DFT results

r2SCAN+D3(BJ)-ATM gives the (101) surface of Cu2ZrF8 (space group I422) (4.7 Å film) a net magnetization of 0.18 μB/atom. DFT-r2SCAN gives the Sr2GdO4 (100) surface (space group Pbam) (12.2 Å thick) a net magnetization of 0.86 μB/atom. rMS-RPBEl gives the TiCrMnAl (110) surface (space group F-43m) (6.3 Å thick) (remark: doubtful) a net magnetization of 1.30 μB/atom. DFT-PBEsol predicts that DyCu2Si2 (space group I4/mmm) has a net magnetization of 0.94 μB/atom.